DFT results

At the scalar-relativistic r2SCAN level, the isolated neutral Ne–Pb diatomic system (energetically lowest electronic state obtained) shows an energy of the highest occupied orbital at an internuclear distance of 1.2 Å of -4.15 eV, an energy of the highest occupied orbital at an internuclear distance of 1.3 Å of -3.97 eV, an energy of the highest occupied orbital at an internuclear distance of 1.4 Å of -3.88 eV, an energy of the highest occupied orbital at an internuclear distance of 1.5 Å of -3.84 eV, an energy of the highest occupied orbital at an internuclear distance of 1.6 Å of -3.84 eV and an energy of the highest occupied orbital at an internuclear distance of 1.8 Å of -3.88 eV.
According to scalar-relativistic r2SCAN, the isolated neutral Mn–Tc diatomic system (energetically lowest electronic state obtained) has an energy of the highest occupied orbital at an internuclear distance of 0.25 Å of -4.58 eV, an energy of the highest occupied orbital at an internuclear distance of 0.3 Å of -7.33 eV, an energy of the highest occupied orbital at an internuclear distance of 0.35 Å of -7.18 eV, an energy of the highest occupied orbital at an internuclear distance of 0.4 Å of -5.75 eV, an energy of the highest occupied orbital at an internuclear distance of 0.45 Å of -4.02 eV and an energy of the highest occupied orbital at an internuclear distance of 0.5 Å of -3.56 eV.
At the scalar-relativistic r2SCAN level, the isolated neutral Zn–Re diatomic system (energetically lowest electronic state obtained) shows an energy of the highest occupied orbital at an internuclear distance of 0.35 Å of -5.67 eV, an energy of the highest occupied orbital at an internuclear distance of 0.4 Å of -5.32 eV, an energy of the highest occupied orbital at an internuclear distance of 0.45 Å of -5.34 eV, an energy of the highest occupied orbital at an internuclear distance of 0.5 Å of -5.38 eV, an energy of the highest occupied orbital at an internuclear distance of 0.6 Å of -4.82 eV and an energy of the highest occupied orbital at an internuclear distance of 0.7 Å of -4.42 eV.
According to scalar-relativistic r2SCAN, the isolated neutral Mg–Pt diatomic system (energetically lowest electronic state obtained) has an energy of the highest occupied orbital at an internuclear distance of 1.2 Å of -4.19 eV, an energy of the highest occupied orbital at an internuclear distance of 1.3 Å of -4.28 eV, an energy of the highest occupied orbital at an internuclear distance of 1.4 Å of -4.48 eV, an energy of the highest occupied orbital at an internuclear distance of 1.5 Å of -4.82 eV, an energy of the highest occupied orbital at an internuclear distance of 1.6 Å of -4.88 eV and an energy of the highest occupied orbital at an internuclear distance of 1.8 Å of -4.36 eV.
At the scalar-relativistic r2SCAN level, the isolated neutral C–Br diatomic system (energetically lowest electronic state obtained) shows an energy of the highest occupied orbital at an internuclear distance of 0.9 Å of -3.19 eV, an energy of the highest occupied orbital at an internuclear distance of 1 Å of -3.21 eV, an energy of the highest occupied orbital at an internuclear distance of 1.1 Å of -3.34 eV, an energy of the highest occupied orbital at an internuclear distance of 1.2 Å of -3.54 eV, an energy of the highest occupied orbital at an internuclear distance of 1.3 Å of -3.78 eV and an energy of the highest occupied orbital at an internuclear distance of 1.4 Å of -4.06 eV.
At the scalar-relativistic r2SCAN level, the isolated neutral Si–Hg diatomic system (energetically lowest electronic state obtained) shows an energy of the highest occupied orbital at an internuclear distance of 0.25 Å of -5.24 eV, an energy of the highest occupied orbital at an internuclear distance of 0.3 Å of -4.04 eV, an energy of the highest occupied orbital at an internuclear distance of 0.35 Å of -6.65 eV, an energy of the highest occupied orbital at an internuclear distance of 0.4 Å of -6.93 eV, an energy of the highest occupied orbital at an internuclear distance of 0.45 Å of -7.40 eV and an energy of the highest occupied orbital at an internuclear distance of 0.5 Å of -7.77 eV.
At the scalar-relativistic r2SCAN level, an isolated pair of neutral Se and Rh atoms (lowest electronic state found) shows an energy of the highest occupied orbital at an internuclear distance of 0.7 Å of -4.99 eV, an energy of the highest occupied orbital at an internuclear distance of 0.8 Å of -5.48 eV, an energy of the highest occupied orbital at an internuclear distance of 0.9 Å of -5.30 eV, an energy of the highest occupied orbital at an internuclear distance of 1 Å of -4.66 eV, an energy of the highest occupied orbital at an internuclear distance of 1.1 Å of -5.06 eV and an energy of the highest occupied orbital at an internuclear distance of 1.2 Å of -4.95 eV.
According to scalar-relativistic r2SCAN, the isolated neutral Cu–Br diatomic system (energetically lowest electronic state obtained) has an energy of the highest occupied orbital at an internuclear distance of 0.6 Å of -2.61 eV, an energy of the highest occupied orbital at an internuclear distance of 0.7 Å of -2.45 eV, an energy of the highest occupied orbital at an internuclear distance of 0.8 Å of -5.16 eV, an energy of the highest occupied orbital at an internuclear distance of 0.9 Å of -6.17 eV, an energy of the highest occupied orbital at an internuclear distance of 1 Å of -6.72 eV and an energy of the highest occupied orbital at an internuclear distance of 1.1 Å of -7.13 eV.
According to scalar-relativistic r2SCAN, the isolated neutral Si–Mo diatomic system (energetically lowest electronic state obtained) has an energy of the highest occupied orbital at an internuclear distance of 0.2 Å of -3.38 eV, an energy of the highest occupied orbital at an internuclear distance of 0.25 Å of -3.34 eV, an energy of the highest occupied orbital at an internuclear distance of 0.3 Å of -3.28 eV, an energy of the highest occupied orbital at an internuclear distance of 0.35 Å of -3.21 eV, an energy of the highest occupied orbital at an internuclear distance of 0.4 Å of -3.43 eV and an energy of the highest occupied orbital at an internuclear distance of 0.45 Å of -4.88 eV.
At the scalar-relativistic r2SCAN level, an isolated pair of neutral Ne and Cs atoms (lowest electronic state found) shows an energy of the highest occupied orbital at an internuclear distance of 2 Å of -2.21 eV, an energy of the highest occupied orbital at an internuclear distance of 2.2 Å of -2.21 eV, an energy of the highest occupied orbital at an internuclear distance of 2.4 Å of -2.21 eV, an energy of the highest occupied orbital at an internuclear distance of 2.6 Å of -2.22 eV, an energy of the highest occupied orbital at an internuclear distance of 2.8 Å of -2.23 eV and an energy of the highest occupied orbital at an internuclear distance of 3 Å of -2.24 eV.
According to scalar-relativistic r2SCAN, an isolated pair of neutral B and Ar atoms (lowest electronic state found) has an energy of the highest occupied orbital at an internuclear distance of 0.07 Å of -3.37 eV, an energy of the highest occupied orbital at an internuclear distance of 0.1 Å of -3.15 eV, an energy of the highest occupied orbital at an internuclear distance of 0.125 Å of -3.10 eV, an energy of the highest occupied orbital at an internuclear distance of 0.15 Å of -3.10 eV, an energy of the highest occupied orbital at an internuclear distance of 0.2 Å of -3.08 eV and an energy of the highest occupied orbital at an internuclear distance of 0.25 Å of -3.02 eV.
According to scalar-relativistic r2SCAN, the isolated neutral Fe–Bi diatomic system (energetically lowest electronic state obtained) has an energy of the highest occupied orbital at an internuclear distance of 0.8 Å of -5.35 eV, an energy of the highest occupied orbital at an internuclear distance of 0.9 Å of -4.88 eV, an energy of the highest occupied orbital at an internuclear distance of 1 Å of -5.28 eV, an energy of the highest occupied orbital at an internuclear distance of 1.1 Å of -5.56 eV, an energy of the highest occupied orbital at an internuclear distance of 1.2 Å of -5.09 eV and an energy of the highest occupied orbital at an internuclear distance of 1.3 Å of -4.12 eV.
At the scalar-relativistic r2SCAN level, the isolated neutral C–Na diatomic system (energetically lowest electronic state obtained) shows an energy of the highest occupied orbital at an internuclear distance of 0.07 Å of -7.69 eV, an energy of the highest occupied orbital at an internuclear distance of 0.1 Å of -7.35 eV, an energy of the highest occupied orbital at an internuclear distance of 0.125 Å of -7.23 eV, an energy of the highest occupied orbital at an internuclear distance of 0.15 Å of -7.17 eV, an energy of the highest occupied orbital at an internuclear distance of 0.2 Å of -7.06 eV and an energy of the highest occupied orbital at an internuclear distance of 0.25 Å of -5.52 eV.
At the scalar-relativistic r2SCAN level, an isolated pair of neutral Be and C atoms (lowest electronic state found) shows an energy of the highest occupied orbital at an internuclear distance of 0.05 Å of -13.89 eV, an energy of the highest occupied orbital at an internuclear distance of 0.07 Å of -13.57 eV, an energy of the highest occupied orbital at an internuclear distance of 0.1 Å of -12.97 eV, an energy of the highest occupied orbital at an internuclear distance of 0.125 Å of -12.55 eV, an energy of the highest occupied orbital at an internuclear distance of 0.15 Å of -12.26 eV and an energy of the highest occupied orbital at an internuclear distance of 0.2 Å of -11.98 eV.